BiGaO3 (space group Pmc21) was studied in r²SCAN, where its density ρ equals 8.44 g/cm^3 and its cohesive energy per atom equals 4.39 eV per atom. Within r2SCAN+rVV10, KSnP (space group P63mc) is found to have a cell volume per atom of 29.0 A^3/atom.